Within TASK on r2SCAN geometries, Si-doped InAs (F-43m, 6.25% of As sites substituted, 1.1×10²¹ cm⁻³) (periodic dopant array, charge state q = 0, cell fixed to the undoped r2SCAN+rVV10 lattice, no SOC) (remark: not checked against measurements) is found to have a rigid-band EV − EF of the undoped host at the same hole density of 0.292 eV and a Fermi-level density of states N(EF) for the same number of holes in rigid host bands of 6.1e+21 per eV per cm³.